[MACE-MPA-0 (machine-learned potential)] NbAu5 [Cmmm] (remark: doubtful: it relaxed to a cell whose proportions differ from the given one's by over 8%; without LO-TO splitting): highest optical phonon frequency at Γ = 146 cm-1
[HSE] PbNa₂GeS₄ [I4̄2m]: calculated density = 3.870 g/cm³, nearest-neighbor distance averaged over all atoms = 2.446 angstrom, unit-cell parameter a = 7.284 angstrom, c = 7.343 angstrom, average distance d_avg from Na to the 4 nearest atoms = 2.743 angstrom